Computed values

compound & case & method & remark & removal energy (at the easiest site found, with any ligands taken from the surface) [eV] \\
\hline
Ge(111):H (one H atop each top-layer Ge atom) at an added H coverage of 3.2 per nm² & removal of one surface atom as GeH3(g), 1.25 nm² cell & rev-vdW-DF2//r2SCAN+rVV10 & not checked against measurements; a rebuilt layer, which a real surface needn't reach; an upper bound & 2.41 \\
fluorinated anatase TiO$_2$(001) slab with 4.7 terminal F nm⁻², in which 0.8 O nm⁻² have been exchanged, each for 2 F & removal of one surface atom as TiF4(g), 1.28 nm² cell & r2SCAN+rVV10 & not checked against measurements; a rebuilt layer, which a real surface needn't reach; an upper bound & 5.20 \\
initially bare 4H-SiC(11-20), after adsorbing 1.9 Br per nm² & removal of one surface atom as SiBr(g), 1.07 nm² cell & RPBE//r2SCAN+rVV10 & not checked against measurements; an upper bound & 7.26 \\
initially clean TiO$_2$-ended tetragonal SrTiO$_3$(001) slab in which 5.0 O nm⁻² have each been replaced by 2 Br & removal of one surface atom as TiBr4(g), 1.21 nm² cell & RPBE//r2SCAN+rVV10 & not checked against measurements; a rebuilt layer, which a real surface needn't reach; an upper bound & -0.56 \\
initially clean Si(111)-(2×2) adatom–rest-atom surface after adsorption of 5.2 Br atoms per nm² & removal of one surface atom as SiBr4(g), 1.53 nm² cell & r2SCAN+rVV10 & not checked against measurements; a rebuilt layer, which a real surface needn't reach; an upper bound & 5.32 \\
Cl-covered Ru(10$\bar{1}$0) at a coverage of 17.4 Cl atoms/nm², starting from the clean surface & removal of one surface atom as RuCl4(g), 0.92 nm² cell & r2SCAN+rVV10 & not checked against measurements; a rebuilt layer, which a real surface needn't reach; an upper bound; its electronic state is in doubt & 0.92 \\
I-covered Au(100) at a coverage of 3.0 I atoms/nm², starting from the clean surface & removal of one surface atom as Au(g), 1.34 nm² cell & RPBE//r2SCAN+rVV10 & not checked against measurements; an upper bound & 2.34 \\
initially bare GaAs(110), after adsorbing 13.3 F per nm² & removal of one surface atom as GaF(g), 1.35 nm² cell & HSE06//r2SCAN+rVV10 & not checked against measurements; a rebuilt layer, which a real surface needn't reach; an upper bound & 4.45 \\
AlN(0001), with OH on three in four of the top Al atoms and H2O on the rest, after adsorbing 1.0 HF per nm² & removal of one surface atom as NH3(g), 1.00 nm² cell & HSE06//r2SCAN+rVV10 & not checked against measurements; a rebuilt layer, which a real surface needn't reach; an upper bound; the polar slab has an unscreened field; the starting surface has a lower form & 0.96 \\